Computed values

AgAu2BiO [#14]; r²SCAN+rVV10; crystal density 13.19 g cm⁻³; formation energy with respect to competing phases 48 meV atom⁻¹; cohesive energy per atom 3.68 eV per atom; Fermi-level density of states 0.19 per eV per atom